* monoclinic PbGe2S3 (P21/c): r²SCAN electronic permittivity 10.21
* tetragonal KCuCdS2 (I-4m2): r²SCAN density 4.16 g/cm³, energy above competing phases 76 meV/atom, cohesive energy 3.13 eV/atom